Simulation summary

TaVO5 [Pmc21], neutral Cu interstitial, 28-atom cell, from the pure elements | DFT-r2SCAN | formation energy 1.07 eV
TiTe [I41md], neutral Te interstitial, 36-atom cell, Te-rich | PET-OMAD-S+D3(BJ) (machine-learned potential) | formation energy 6.00 eV